DFT results

Crystal & Case & Method & Remark & Workfunction [eV] \\
\hline
bismuth(III) selenide (Bi₂Se₃) & Sb_Se (3-fold site) in a sheet, doped with 8.33% antimony & PBE+D4 & doubtful & 5.45 \\